Calculated properties

DD-RSH-CAM run on luzonite Ga₃AlAs₄, Ruᵢ defect, atomically ordered alloy (remark: a lower state may be missing; a charge may not be stable; this method missed its lab check) finished: highest stable charge = 2 e
HSE06 run on Ga₃AlP₄ (gallium aluminum phosphide) (P4̄3m), Ir_Ga defect, atomically ordered alloy (remark: a charge may not be stable) finished: highest stable charge = 2 e, lowest stable charge = -2 e
HSE06 run on tetragonal perovskite BaTiO₃, Gd_Ba defect (remark: the perfect host is probably unstable at 0 K; a further charge may be stable; this method missed its lab check) finished: highest stable charge = 1 e, lowest stable charge = 0.00 e
DD-RSH-CAM run on InAl3As4 (P-43m), interstitial N, an ordered alloy (remark: a lower state may be missing; this method missed its lab check) finished: highest stable charge = 1 e, lowest stable charge = -3 e
r2SCAN with HSE06 band edges run on MgZnO₂ (magnesium zinc oxide) (Pmc2₁), Au_Zn defect, atomically ordered alloy (remark: this method missed its lab check) finished: highest stable charge = 2 e, lowest stable charge = -1 e
r2SCAN+rVV10 with HSE06 band edges run on trigonal Te (P3121), interstitial Pd (remark: a lower state may be missing; a further charge may be stable; a charge may not be stable; this method missed its lab check) finished: highest stable charge = 2 e, lowest stable charge = 0.00 e
r2SCAN with HSE06 band edges run on YAG (Y3Al5O12) (Ia-3d), Ba on Y's site (remark: a further charge may be stable; this method missed its lab check) finished: highest stable charge = 0.00 e, lowest stable charge = -1 e
DD-RSH-CAM run on Aurivillius-phase SrBi₂Ta₂O₉ (Cmc2₁), Ce_Ta defect (remark: not checked against measurements) finished: highest stable charge = 1 e, lowest stable charge = -1 e
r2SCAN with HSE06 band edges run on Zn₄SeS₃ (P4̄3m), Taᵢ defect, atomically ordered alloy (remark: a lower state may be missing; a charge may not be stable; a further charge may be stable) finished: highest stable charge = 5 e
r2SCAN with HSE06 band edges run on InAl₃P₄ (indium aluminum phosphide) (P4̄3m), Nᵢ defect, atomically ordered alloy (remark: a lower state may be missing; a charge may not be stable) finished: highest stable charge = 2 e
DD-RSH-CAM run on normal spinel MgAl₂O₄, Auᵢ defect (remark: a lower state may be missing; the carriers may be the host's own; a charge may not be stable; a further charge may be stable; this method missed its lab check) finished: highest stable charge = 5 e
HSE06 run on 1T-HfS2 (P-3m1), interstitial K (remark: a lower state may be missing; this method missed its lab check) finished: highest stable charge = 1 e, lowest stable charge = 0.00 e
HSE06 run on Al8SbAs7 (F-43m), interstitial Co, an ordered alloy (remark: a lower state may be missing; a further charge may be stable; this method missed its lab check) finished: highest stable charge = 1 e, lowest stable charge = 0.00 e
DD-RSH-CAM run on Mg₃CdTe₄ (magnesium cadmium telluride) (P4̄3m), Nb_Mg defect, atomically ordered alloy finished: highest stable charge = 2 e
DD-RSH-CAM run on Al₂SbAs (P4̄m2), Liᵢ defect, atomically ordered alloy (remark: a lower state may be missing; this method missed its lab check) finished: highest stable charge = 1 e, lowest stable charge = 0.00 e
HSE06 run on GaAlSb₂ (gallium aluminum antimonide) (P4̄m2), W_Ga defect, atomically ordered alloy finished: highest stable charge = 1 e
HSE06 run on 2H-MoTe₂ (P6₃/mmc), Naᵢ defect (remark: a lower state may be missing; this method missed its lab check) finished: highest stable charge = 1 e, lowest stable charge = 0.00 e
HSE06 run on ferroelectric LiTaO₃, Auᵢ defect (remark: a further charge may be stable; a lower state may be missing; the guest may have taken a host atom's site; this method missed its lab check) finished: highest stable charge = 5 e, lowest stable charge = 0.00 e
r2SCAN with HSE06 band edges run on inverse spinel Zn₂SnO₄ (P4₁22), F_O defect, Wyckoff site 8d, coordinated by 3 Zn and 1 Sn at an average distance of 2.04 Å (remark: this method missed its lab check) finished: highest stable charge = 1 e, lowest stable charge = 0.00 e
HSE06 run on γ-InSe (R3m), Niᵢ defect (remark: a lower state may be missing; a further charge may be stable; this method missed its lab check) finished: highest stable charge = 1 e, lowest stable charge = 0.00 e
DD-RSH-CAM run on α-As₂Se₃, Ir_As defect, site 4e (3 × Se, mean bond length 2.43 Å) (remark: a lower state may be missing; a charge may not be stable; a further charge may be stable) finished: highest stable charge = 2 e, lowest stable charge = -3 e
r2SCAN+rVV10 with HSE06 band edges run on MgZnSe₂ (magnesium zinc selenide) (P4̄m2), Pb_Mg defect, atomically ordered alloy (remark: a further charge may be stable) finished: highest stable charge = 2 e, lowest stable charge = 0.00 e
r2SCAN+rVV10 with HSE06 band edges run on In3AlAs4 (P-43m), Sr on In's site, an ordered alloy (remark: a further charge may be stable; this method missed its lab check) finished: highest stable charge = 0.00 e, lowest stable charge = -1 e
HSE06 run on MgZn₃Se₄ (magnesium zinc selenide) (P4̄3m), Au_Mg defect, atomically ordered alloy finished: highest stable charge = 1 e, lowest stable charge = -1 e
DD-RSH-CAM run on cubic La₂O₃ (Ia3̄), Pᵢ defect (remark: a lower state may be missing; this method missed its lab check) finished: highest stable charge = 5 e, lowest stable charge = -3 e
HSE06 run on zinc-blende ZnSe, Ir_Zn defect (remark: a charge may not be stable) finished: highest stable charge = 2 e
DD-RSH-CAM run on Ga₇AlAs₈ (gallium aluminum arsenide) (F4̄3m), Mo_Ga defect, ordered alloy, Wyckoff position 4a, coordinated by 4 As at an average distance of 2.46 Å finished: highest stable charge = 1 e, lowest stable charge = -1 e
DD-RSH-CAM run on wurtzite BeO, Nb_Be defect finished: highest stable charge = 3 e
r2SCAN with HSE06 band edges run on InAlP₂ (indium aluminum phosphide) (P4̄m2), Sr_Al defect (remark: this method missed its lab check) finished: highest stable charge = 0.00 e, lowest stable charge = -1 e
DD-RSH-CAM run on α-CaF₂, Se_F defect (remark: a further charge may be stable; the carriers may be the host's own; a charge may not be stable; this method missed its lab check) finished: highest stable charge = 5 e
DD-RSH-CAM run on trigonal YOF, Cr_Y defect (remark: the carriers may be the host's own; a charge may not be stable; this method missed its lab check) finished: highest stable charge = 3 e, lowest stable charge = -3 e
HSE06 run on stibnite Sb₂S₃, In_Sb defect, Wyckoff position 4c, coordinated by 5 S at an average distance of 2.70 Å (remark: a further charge may be stable) finished: highest stable charge = 0.00 e, lowest stable charge = -2 e